Computed values

According to r²SCAN, the scandium rhodium oxide Sc₂Rh₂O₇ (space group Fd3̄m) has a shear modulus of 96.7 GPa, an E-modulus of 253 GPa, a Poisson ratio of 0.31, a density of 5.75 g/cm³, a bulk modulus −V(∂P/∂V) of 222 GPa and a universal anisotropy index A^U of 0.18.
When Cu2 Si1 Te3 (phase not stated) is measured, the density is 5.47 g/cm³. At the r²SCAN+rVV10 level, Cu2 Si1 Te3 (space group Cc) shows a shear modulus of 28.8 GPa, an E-modulus of 74.7 GPa, a Poisson ratio of 0.30, a density of 5.82 g/cm³, a bulk modulus −V(∂P/∂V) of 61.6 GPa and a universal anisotropy index A^U of 0.71.
At the r²SCAN level, the Zr-Ru-Ga compound ZrRuGa₅ (space group P4/mmm) shows a shear modulus of 54.9 GPa, an E-modulus of 143 GPa, a Poisson ratio of 0.30, a density of 7.61 g/cm³, a bulk modulus −V(∂P/∂V) of 119 GPa and a universal anisotropy index A^U of 0.37.
According to r²SCAN, the calcium indium germanide CaIn₂Ge₂ (space group P3̄m1) has a shear modulus of 30.6 GPa, an E-modulus of 76.5 GPa, a Poisson ratio of 0.25, a density of 5.50 g/cm³, a bulk modulus −V(∂P/∂V) of 50.1 GPa and a universal anisotropy index A^U of 0.16.